| crystal | symmetry | method | orientation-averaged dn/dp [10⁻³ per GPa] | max. stress optical coefficient (SOC) [per TPa] | max. AOFM for longitudinal acoustic waves [10⁻¹⁵ s³/kg] | maximum Brillouin figure of merit n⁷p²/(ρv) [10⁻⁹ m² s/kg] |
|---|---|---|---|---|---|---|
| pyrochlore neodymium hafnate | - | r2SCAN meta-GGA | 0.65 | 5.17 | 0.63 | 33.1 |
| Cd(IO3)2 | P21 | r²SCAN+rVV10 | 59.82 | 52.1 | 156.30 | 1213.6 |
| SnMo2O8 | P213 | r2SCAN meta-GGA | 3.02 | 6.51 | 0.93 | 57.2 |
| monoclinic CuRbTeS3 | P2_1/c | r²SCAN+rVV10 | 69.60 | 32.6 | 245.08 | 5373.6 |